DFT results

alpha-vanadium pentoxide [Pmmn, no. 59], (001)-plane biaxial strain: -1% by r2SCAN meta-GGA => static dielectric constant 14.9; vs lab value: unstrained V2O5 (Pmmn): static permittivity = 13.8
Zr4Rh4BiSb3 [P-43m, no. 215] by DFT-LDA => heat of formation -0.94 eV/atom